First-principles data

DFT (r2SCAN) predicts that Al$_2$AsCuSe$_2$ in I$\bar{4}$m2, tetragonal (remark: signs depend on the cell's orientation) has a Pockels coefficient r$_{51}$ of -0.27 pm/V and a Pockels coefficient r$_{13}$ of 0.05 pm/V.